With DFT (r2SCAN), we obtain for trigonal Ba2PbS3 in P-3m1 (P-3m1 site ordering, fraction of unlike pairs = 17%) a heat of formation of -1.8 eV atom⁻¹.

With DFT (r2SCAN), we obtain for orthorhombic Pt5Cu3 in Cmmm a heat of formation of -0.1 eV atom⁻¹.

With MACE-MPA-0 (machine-learned potential), we obtain for CrAgTe4 in P2/m a heat of formation of -0.1 eV atom⁻¹.

With DFT (r2SCAN), we obtain for L12 CoNi3 a heat of formation of 0.0 eV atom⁻¹.

With PET-OMat-S (machine-learned potential), we obtain for Hg7Al in Fm-3m a heat of formation of 0.1 eV atom⁻¹.

With mBEEF, we obtain for monoclinic HgZnSeTe in C2 (P1 site ordering, fraction of unlike pairs = 50%) (remark: doubtful: it includes the strain energy of another functional's geometry) a heat of formation of -0.4 eV atom⁻¹.

With DFT (r2SCAN), we obtain for tetragonal W2MnPtNi2 in P4mm (remark: not the ground state) a heat of formation of 0.0 eV atom⁻¹.

With PET-OMAD-S (machine-learned potential), we obtain for monoclinic YCuTe2 in C2/m a heat of formation of -0.9 eV atom⁻¹.

Calculations on orthorhombic CdHg4Se3STe in C222_1 with DFT-PBEsol (remark: doubtful: it includes the strain energy of another functional's geometry) yield a heat of formation of -0.2 eV atom⁻¹.

With DFT (r2SCAN), we obtain for tetragonal Ag4Cl2IBr in I-4 a heat of formation of -0.5 eV atom⁻¹.

Calculations on rhombohedral InGaMgSe4 in R3m with hybrid DFT (HSE06) yield a heat of formation of -0.8 eV atom⁻¹.

Calculations on rhombohedral Mo2Co3 in R-3m with DFT-PBEsol yield a heat of formation of 0.2 eV atom⁻¹.

With DFT (LDA), we obtain for C7H5N in Pc (remark: doubtful: it includes the strain energy of another functional's geometry) a heat of formation of 0.2 eV atom⁻¹.

Calculations on HfV2N in Cmc21 with DFT (r2SCAN) yield a heat of formation of -0.8 eV atom⁻¹.

With MS2, we obtain for Au3VSSe3 in R3m (remark: doubtful: it includes the strain energy of another functional's geometry) a heat of formation of -0.2 eV atom⁻¹.

With PET-OMat-S (machine-learned potential), we obtain for tetragonal Hf2CoIr2NiAl2 in P-4m2 a heat of formation of -0.8 eV atom⁻¹.